According to r2SCAN+rVV10, polar orthorhombic (Pca21) ZrO2 with Ca on 3.12% of the cation sites and W on 3.12% of the cation sites (stress-free, one quasi-random Zr30CaWO64 cell) has a mean atomic charge of Ca from Bader analysis of 1.58 e, a mean atomic charge of Zr from Bader analysis of 2.69 e, a mean atomic charge of W from Bader analysis of 3.14 e and a mean atomic charge of O from Bader analysis of -1.33 e.